LAK on r²SCAN geometries gives an O atom (bonded to 2 In and 1 Ga; to 2 In, 1 Ga and 1 Zn without the defect; 2.75 Å from the defect) at interstitial H (charge -1; as H on metal; nearest metals Zn at 1.6 Å, Zn at 1.8 Å, Ga at 2.8 Å, Ga at 3.0 Å and In at 3.1 Å) in amorphous InGaZnO4 (cooled at 3 K/ps) (remark: such values missed their lab check; a learned potential made the glass; usually not the lowest form at this charge) a quadrupole coupling C_Q of ¹⁷O of 4.25 MHz.